DFT results

Compound; Space group; System; Method; Remark; Result
hydroxylated m-HfO₂(1̄11) with 2.3 terminal and 2.3 bridging OH groups per nm²; -; "band of the bend of OH bonded to two Hf (the higher in wavenumber of 2 such; 2 modes per cell) at the reacting site before the step O-H* + HfBr4 → O-HfBr3* + HBr, cell area 1.3 nm²"; DFT (PBEsol); such values missed their lab check in r2SCAN+rVV10; intensity-weighted average harmonic wavenumber 1139 1/cm
otherwise H-covered Si(110); -; gain peak (mostly the symmetric Si-H stretch of SiH2 bonded to Cl and Si) in the infrared difference spectrum (after less before, reacting groups only, field normal to the surface, 20 cm-1 line width) of the step SiH2Cl2(g) → SiH2Cl* + Cl* (at two bonded surface atoms (bare Si and bare Si)), 1.3 nm² cell; r²SCAN+rVV10; the product may have lower forms; band position (harmonic approximation) 2224 1/cm
wurtzite gallium mononitride; P6₃mc; N self-interstitial, charge +2, C1 but nearly Cs symmetry, local vibrational mode: the highest of 3, mainly a stretch of N-N; RPBE at r²SCAN's lattice; -; harmonic wavenumber ν̃ 1727 1/cm
amorphous SiO₂ with a surface OH density of 4.1 nm⁻²; -; "band of the antisymmetric deformation of CH3 bonded to N (the lower in wavenumber of 2 such; 2 modes per cell) at the reacting site after the step O-H* + O-Hf(NEtMe)3* → (O)2Hf(NEtMe)2* + HNEtMe (earlier: Hf(NEtMe)4 binds at O-H and loses NEtMe as HNEtMe), cell area 1.5 nm²"; rev-vdW-DF2; "such values missed their lab check in r2SCAN+rVV10; one small patch, and a learned potential made the glass; the product may have lower forms"; intensity-weighted average harmonic wavenumber 1414 1/cm
4H-SiC(0001), with one H on each top Si atom; -; band of the bend of SiH bonded to three C (6 modes per cell) at the reacting site after the step Si-H* + SiMe3(NMe2) → Si-SiMe3* + HNMe2, 1.0 nm² cell; rev-vdW-DF2; "the product may have lower forms; less sure, as it couples to atoms that were held"; intensity-weighted average harmonic wavenumber 762 1/cm
β-Si₃N₄(0001) covered with NH₂ (6.0 nm⁻²) and NH (6.0 nm⁻²); -; "band of the rock of NH2 bonded to Si (mixed with the bend of NH bonded to two Si; 7 modes per cell) at the reacting site before the step N-MoF5* + N2H4 → N-MoF4(NHNH2)* + HF (earlier: MoF6 binds at N-H and loses F as HF; one surface proton had also moved), cell area 1.5 nm²"; DFT (PBEsol); "such values missed their lab check in r2SCAN+rVV10; less sure, as it couples to atoms that were held"; intensity-weighted average harmonic wavenumber 832 1/cm
(110) face of GaAs whose topmost Ga atoms each carry one OH and whose topmost As atoms each carry one H; -; band of the As-H stretch of AsH bonded to three Ga (6 modes per cell), cell area 1.4 nm²; rev-vdW-DF2; -; intensity-weighted average harmonic wavenumber 2129 1/cm
zinc blende SiGe; -; B interstitial, an ordered alloy, charge -1, Cs symmetry, local vibrational mode: the 3rd highest of 5 found about its light atoms; RPBE at r²SCAN's lattice; "the defect has a further local mode, which wasn't calculated; may depend on the cell's size and k-points"; harmonic wavenumber ν̃ 492 1/cm
β-Ga2O3; C2/m; Ca on Ga's site next to interstitial H, charge 0, at a 6-fold site of Ga, C1 symmetry, local vibrational mode: the 2nd highest of 3, a bend or wag of H across its bond to O; RPBE at r²SCAN's lattice; -; harmonic wavenumber for a supercell of 80 lattice sites with single-k-point sampling 1327 1/cm
InGaZnO4; P2/m; interstitial H next to interstitial O, Ga and Zn ordered in rows, charge -1, C1 but nearly Cs symmetry, local vibrational mode: the 3rd highest of 4 found about its light atoms; HSE06 at r²SCAN's lattice; "its lab check passed, but had no case like this; the defect has a further local mode, which wasn't calculated"; harmonic wavenumber ν̃ 809 1/cm
α-Al2O3; R-3c; Ge on Al's site next to interstitial H, charge 0, C3 symmetry, local vibrational mode: the 2nd highest of 2, a bend or wag of H across its bond to Ge, 2-fold degenerate; HSE06 at r²SCAN's lattice; -; harmonic wavenumber ν̃ 1246 1/cm
MgO; Fm-3m; B on Mg's site next to B on Mg's site, charge 0, C2 symmetry, local vibrational mode: the 3rd highest of 6, shared by the defect's B and B; HSE06 at r²SCAN's lattice; "its lab check passed, but had no case like this; the structure may be metastable in r2SCAN"; harmonic wavenumber ν̃ 846 1/cm
Ge(100)-(2×1), with one OH and one H on each dimer, and every OH on the same side of the row; -; band of the antisymmetric C-H stretch of CH2 bonded to C and N (2 modes per cell) at the reacting site after the step O-H* + Hf(NEtMe)4 → O-Hf(NEtMe)3* + HNEtMe, 1.3 nm² cell; r²SCAN+rVV10; the product may have lower forms; "intensity-weighted average harmonic wavenumber 2932 1/cm; anharmonic wavenumber estimated from a Morse potential 2793 1/cm; harmonic frequency with H replaced by D 2173 1/cm"
gaseous SnFCl2; -; name: dichlorofluorotin; ωB97X-D3(BJ); -; "harmonic wave number ν̃ of vibration 1 of 6 in order of increasing energy 99 1/cm; harmonic wave number ν̃ of vibration 2 of 6 in order of increasing energy 138 1/cm; harmonic wave number ν̃ of vibration 3 of 6 in order of increasing energy 147 1/cm; harmonic wave number ν̃ of vibration 4 of 6 in order of increasing energy 372 1/cm; harmonic wave number ν̃ of vibration 5 of 6 in order of increasing energy 390 1/cm; harmonic wave number ν̃ of vibration 6 of 6 in order of increasing energy 622 1/cm"
h-boron nitride; P6₃/mmc; C-H pair (C_N–Hᵢ), at the measured lattice, charge 0, C3v symmetry, local vibrational mode: the only one, mainly a stretch of C-H; DFT (PBEsol); -; harmonic wavenumber ν̃ 2854 1/cm
gaseous ZrH3⁺; -; singlet, cation of: zirconium trihydride; ωB97X-D3(BJ); -; "harmonic wave number ν̃ of vibration 1 of 6 in order of increasing energy 421 1/cm; harmonic wave number ν̃ of vibration 2 of 6 in order of increasing energy 540 1/cm; harmonic wave number ν̃ of vibration 3 of 6 in order of increasing energy 540 1/cm; harmonic wave number ν̃ of vibration 4 of 6 in order of increasing energy 1863 1/cm; harmonic wave number ν̃ of vibration 5 of 6 in order of increasing energy 1863 1/cm; harmonic wave number ν̃ of vibration 6 of 6 in order of increasing energy 1899 1/cm"
monoclinic zirconium(IV) oxide; -; Hf-H pair (Hf_Zr–Hᵢ), charge -1, C1 symmetry, local vibrational mode: the 3rd highest of 3; DFT (r2SCAN); -; harmonic wavenumber ν̃ 968 1/cm
hydroxylated rutile SnO2(110), with 4.7 terminal OH and 4.7 bridging OH per nm²; -; band of the O-H stretch of weakly hydrogen-bonded OH bonded to Sn (6 modes per cell), cell area 1.3 nm²; rev-vdW-DF2; such values missed their lab check in r2SCAN+rVV10; intensity-weighted average harmonic wavenumber 3565 1/cm